Hf<sub>3</sub>Zr<sub>3</sub>GaBi<sub>2</sub> (P-62m); PET-MAD-S 1.6 (machine-learned potential); shear modulus (Hill average): 50.49 GPa; Young's modulus (Hill average): 129.9 GPa; elastic constant C11: 170.7 GPa; elastic constant C12: 71.79 GPa; elastic constant C13: 72.53 GPa; elastic constant C33: 140.0 GPa
Y<sub>2</sub>C<sub>3</sub>N<sub>6</sub> (C2/m); SevenNet-0 (machine-learned potential); shear modulus (Hill average): 37.49 GPa; Young's modulus (Hill average): 100.5 GPa; Poisson's ratio (Hill average): 0.340